According to r2SCAN meta-GGA, Mg8Cu2Au (space group C2/m) has a mean Bader basin volume (Mg) of 8.0 Å³, a mean Bader basin volume (Cu) of 46.4 Å³ and a mean Bader basin volume (Au) of 50.9 Å³.
At the r2SCAN meta-GGA level, RhRuNiCr (space group Pmmm) shows a mean Bader basin volume (Cr) of 9.8 Å³, a mean Bader basin volume (Ni) of 11.3 Å³, a mean Bader basin volume (Ru) of 15.1 Å³ and a mean Bader basin volume (Rh) of 15.4 Å³.